DFT results

Crystal & System & Method & Remark & Summed infrared intensity of their stretches (after the step, field normal to the surface) [km/mol] \\
\hline
H-terminated Si(100)-(2×1) (one H per dimer atom) & cell's unreacted Si-H bonds (6, held in place) around the step Si-H* + MoO2Cl2 → Si-MoO2Cl* + HCl, 1.2 nm² surface cell & PBEsol Born charges & not checked against measurements; the product may have lower forms; rough, from few k-points & 34 \\